Computed values

| Crystal | Case | Theory | d_min(B_molecule–H_surface) [Å] |
|---|---|---|---|
| Si(110) covered by a monolayer of hydrogen (one atom bound to each uppermost Si) | BCl3 adsorbed, lateral cell area: 1.25 nm² | r2SCAN+rVV10 | 2.61 |